Mo3 Ti1 [No. 225], under 5 GPa pressure by HSE06 -> bulk modulus 263 GPa
Br14 C20 N4 [No. 2], under 3 GPa pressure by r2SCAN (remark: doubtful) -> hole mass (harmonic mean over directions) 1.974 m_e
Li2CN2 [I4/mmm], +0.5% biaxial strain in the (001) plane by PBEsol -> strain normal to the (001) plane -0.316 %
Ge2 Mn1 [No. 139] by HSE06 (remark: doubtful) -> bulk modulus 62 GPa